Simulation summary

Calculations on Fe9Al2Zn (P-3m1) with r²SCAN yield a heat of formation of -0.11 eV/atom.
With PBEsol, we obtain for LaTiPd2 (P4/mmm) (on the lattice of LaScPd2) a DOS within ~0.2 eV of E_F of 1.165 states/eV per atom, a direction-averaged ω_p of 4.561 eV, a Drude ħω_p (ab-plane component) of 4.985 eV, a Drude plasma energy ħω_p along the c axis of 3.566 eV, a ρ_0λ averaged over transport directions of 9.720 10⁻¹⁶ Ω m² and a basal-plane ρλ of 8.554 10⁻¹⁶ Ω m².